[DFT-PBEsol] rhombohedral Cd4MgTe5 (R3m) (remark: without LO-TO splitting): highest-frequency Γ mode without LO–TO splitting = 261 cm⁻¹